Calculations on BiAuCs₂ (Cmcm) (under biaxial strain of -1.5% in the (100) plane) with GLLB-SC yield a calculated smallest direct gap of 2.245 eV.